Computed values

Q: What does DFT-r2SCAN give for CaRh₂Sn₂ (I4/mmm, no. 139)?
A: The electrons per atom (filled shells, Rh 4d) is 8.5, the band centre from the Fermi level (filled shells, Rh 4d) is -2.50 eV, the electrons per atom (filled shells, Sn 5s) is 1.4, the band centre from the Fermi level (filled shells, Sn 5s) is -7.96 eV, the electrons per atom (filled shells, Sn 5p) is 2.9 and the band centre from the Fermi level (filled shells, Sn 5p) is -3.19 eV.

Q: What does DFT-r2SCAN give for Ba2Pd6SiB (R-3m)?
A: The electrons per atom (filled shells, B 2p) is 2.6 and the band centre from the Fermi level (filled shells, B 2p) is -3.73 eV.

Q: What does r2SCAN+rVV10 give for Mn3Cr3Te8 (R-3m)?
A: The electrons per atom (filled shells, Te 5p) is 4.6 and the band centre from the Fermi level (filled shells, Te 5p) is -3.09 eV.

Task: estimate the r2SCAN+U result for K3AgCu2F9 (P-1).
Answer: electrons per atom (filled shells, K 3p) 6.0, band centre from the valence band top (filled shells, K 3p) -11.55 eV, electrons per atom (filled shells, Ag 4d) 9.4, band centre from the valence band top (filled shells, Ag 4d) -2.53 eV, electrons per atom (filled shells, Cu 3d) 9.1 and band centre from the valence band top (filled shells, Cu 3d) -3.57 eV

Q: What does DFT-r2SCAN give for Ca2IrGa7 (P-4m2)?
A: The electrons per atom (filled shells, Ir 5d) is 8.2, the band centre from the Fermi level (filled shells, Ir 5d) is -2.46 eV, the electrons per atom (filled shells, Ga 4s) is 1.1, the band centre from the Fermi level (filled shells, Ga 4s) is -7.00 eV, the electrons per atom (filled shells, Ga 4p) is 2.3 and the band centre from the Fermi level (filled shells, Ga 4p) is -3.63 eV.

Task: estimate the r2SCAN+U result for V3OF7 (C2221).
Answer: electrons per atom (filled shells, V 3d) 3.0, band centre from the valence band top (filled shells, V 3d) -2.60 eV, electrons per atom (filled shells, O 2p) 4.7, band centre from the valence band top (filled shells, O 2p) -4.27 eV, electrons per atom (filled shells, F 2p) 5.6 and band centre from the valence band top (filled shells, F 2p) -5.66 eV

Q: What does DFT-r2SCAN give for Cu₂ZnSnS₄ (P-42c, no. 112)?
A: The electrons per atom (filled shells, Cu 3d) is 9.7, the band centre from the valence band top (filled shells, Cu 3d) is -1.87 eV, the electrons per atom (filled shells, Zn 3d) is 10, the band centre from the valence band top (filled shells, Zn 3d) is -7.40 eV, the electrons per atom (filled shells, Sn 5s) is 1.2 and the band centre from the valence band top (filled shells, Sn 5s) is -9.21 eV.

Task: estimate the DFT-r2SCAN result for NbAuBi (I4/mmm).
Answer: electrons per atom (filled shells, Bi 6p) 3.4 and band centre from the Fermi level (filled shells, Bi 6p) -3.25 eV

Q: What does DFT-r2SCAN give for Sr₂AgBiO₆ (P2₁/c, no. 14)?
A: The electrons per atom (filled shells, O 2p) is 5.1 and the band centre from the valence band top (filled shells, O 2p) is -1.54 eV.

Q: What does r2SCAN+rVV10 give for RbK2InBr4 (P2/m)?
A: The electrons per atom (filled shells, Rb 4p) is 6.0, the band centre from the valence band top (filled shells, Rb 4p) is -9.93 eV, the electrons per atom (filled shells, K 3p) is 6.0, the band centre from the valence band top (filled shells, K 3p) is -12.68 eV, the electrons per atom (filled shells, In 5s) is 1.9 and the band centre from the valence band top (filled shells, In 5s) is -2.18 eV.

Q: What does DFT-r2SCAN give for Y₂Fe₇B₃ (P6/mmm, no. 191)?
A: The electrons per atom (filled shells, Y 4d) is 2.2, the band centre from the Fermi level (filled shells, Y 4d) is -2.55 eV, the electrons per atom (filled shells, Fe 3d) is 6.7, the band centre from the Fermi level (filled shells, Fe 3d) is -2.63 eV, the electrons per atom (filled shells, B 2p) is 2.8 and the band centre from the Fermi level (filled shells, B 2p) is -3.62 eV.

Task: estimate the DFT-r2SCAN result for orthorhombic Lu₂W₃O₁₂.
Answer: electrons per atom (filled shells, Lu 5d) 1.1, band centre from the valence band top (filled shells, Lu 5d) -2.52 eV, electrons per atom (filled shells, Lu 4f) 14, band centre from the valence band top (filled shells, Lu 4f) -0.98 eV, electrons per atom (filled shells, W 5d) 3.1 and band centre from the valence band top (filled shells, W 5d) -3.31 eV